Computed values

Formula & System & Theory & Remark & Result \\
\hline
amorphous In-Ga-Zn oxide (In:Ga:Zn = 1:3:2) & In atom (with a share of the trapped electrons; neighbours O at 2.14 and 2.43 Å; nearest metal Ga at 3.01 Å; 2.57 Å from the defect) at interstitial H (charge -1; as a hydroxyl; nearest metals Ga at 2.4 Å, Ga at 2.4 Å, In at 2.6 Å, In at 2.6 Å and Ga at 3.0 Å) & HSE06 on r²SCAN geometries & such values missed their lab check, which had only other elements; a learned potential made the glass; it may ionize in a larger cell; metals trap two of the electrons, and in HSE06 such forms are almost never as stable as charge +1 & quadrupole coupling C_Q of ¹¹⁵In -359 MHz; field-gradient asymmetry η 0.61 \\
amorphous In-Ga-Zn oxide (In:Ga:Zn = 3:1:2) & In atom (bonded to 6 O; to 5 O without the defect; 3.45 Å from the defect) at interstitial H (charge -1; as H on metal; nearest metals Zn at 1.7 Å, Zn at 1.7 Å, In at 3.0 Å, In at 3.2 Å and Ga at 3.3 Å) & LAK on r²SCAN geometries & such values missed their lab check, which had only other elements; a learned potential made the glass; the structure isn't a minimum in HSE06; usually not the lowest form at this charge; includes a lasting rearrangement of the glass & quadrupole coupling C_Q of ¹¹⁵In 82 MHz \\